Within r2SCAN+D3(BJ), Ta2PdS6 [C2/m, #12] is found to have an average bond length from Ta to its 7 closest atoms of 2.500 angstrom. PtTa2Te6 [C2/m] was studied in r2SCAN+rVV10, where its average bond length from Ta to its 7 closest atoms equals 2.837 angstrom. TaNbSbO7F [Amm2, #38] was studied in DFT-HSE06, where its average bond length from Ta to its 7 closest atoms equals 2.025 angstrom.